DFT results

PBEsol on HSE06 geometries gives Si on B's site next to a vacancy of N in h-BN (space group P63/mmc) (at the measured lattice, charge +1, spin 1/2, about C2 symmetry, nucleus: B with 3 N at 1.42 to 1.45 Å, 2.48 Å from the atom with the most spin, mean of 2 alike) an a_iso(¹¹B) of 7.20 MHz, a ¹¹B anisotropic hyperfine constant b (A∥ = a + 2b) of 1.08 MHz, an e²qQ/h for ¹¹B of 3.54 MHz and a net spin within the atom's Voronoi cell of 0.007 electrons.